With PBEsol on HSE06 geometries, we obtain for Be on the B site next to Be on the B site (Be_B–Be_B) in hexagonal boron nitride (at the measured lattice, charge -1, spin 1/2, about C2 symmetry, nucleus: N with 3 B at 1.43 to 1.47 Å, 2.44 Å from the atom with the most spin, mean of 2 alike) (remark: the sign means little, as η is near 1) a quadrupolar coupling constant CQ for nitrogen-14 of -0.49 MHz.